Computed values

crystal	symmetry	case	method	remark	Ga 2p core-level shift relative to the same site in the perfect crystal [eV]	Ga 2p core-level binding energy shift relative to the average over Ga sites in the perfect crystal [eV]
β-Ga2O3	C2/m, no. 12	Cl dopant on an O site, charge +1, on the O site with 3 Ga at 1.84 to 1.94 Å, atom: Ga with 3 O at 1.80 to 1.81 Å and 1 Cl at 2.27 Å, 2.3 Å from the defect	HSE06 ΔSCF on r2SCAN geometries	such values missed their lab check, which had only other elements	0.97	1.02